Al4HfO10Ti in No. 38
functional: DFT-LDA
remark: doubtful: it includes the strain energy of another functional's geometry
enthalpy of formation: -3.44 eV/atom

BeZn5SSe5 in Pm
functional: r²SCAN
remark: without LO-TO splitting
highest-frequency Γ mode without LO–TO splitting: 473 1/cm

sodium orthotantalate in No. 12
functional: r2SCAN+D3(BJ)-ATM
enthalpy of formation: -2.48 eV/atom

Ag2CdHfSe2Te2 in Fmm2
functional: r2SCAN+D3(BJ)
enthalpy of formation: -0.53 eV/atom

Ag2AlInO4 in C2/m
functional: GGA-PBEsol
remark: doubtful: it relaxed to a cell whose proportions differ from the given one's by over 8%
hole effective mass mh* harmonically averaged over directions: 1.027 m₀
Hill shear modulus: 44.46 GPa
E_VRH: 120.7 GPa
highest Γ-point phonon frequency of the simulation cell: 647.4 1/cm
energy of mixing ΔE_mix (reference states: AgAlO2 and AgInO2, both in space group R-3m): 52.43 meV per atom
Voigt-Reuss-Hill Poisson ratio ν_VRH: 0.357

As2Ge2Te5 in No. 164
functional: DFT-LDA
lowest optical phonon frequency at Γ (imaginary shown as negative): -49.75 1/cm

GeO8TiZr2 in No. 47
functional: GGA-PBEsol
calculated band gap Eg: 1.20 eV

MgSTe3Zn3 in No. 25
functional: GGA-PBEsol
remark: doubtful
εs: 10.4

CNTa2 in No. 156
functional: HSE
DOS within ~0.2 eV of EF: 0.436 states/eV per atom
mean magnitude of the group velocity on the Fermi surface: 4.484 10⁵ m/s

HfRuY4 in No. 123
functional: GGA-PBEsol
c33: 50.81 GPa
c44: 23.03 GPa
intraband plasma frequency ωp (isotropic average): 3.145 eV
ωp (basal plane): 3.154 eV
intraband plasma energy for polarisation parallel to the c axis: 3.129 eV
directionally averaged resistivity–mean free path product: 15.19 10⁻¹⁶ Ω m²

ClLuMoO4 in No. 2
functional: r²SCAN
remark: without LO-TO splitting
highest-frequency Γ mode without LO–TO splitting: 968 1/cm

Zr3C2N in P-3m1
functional: HSE
calculated band gap Eg: 0.00 eV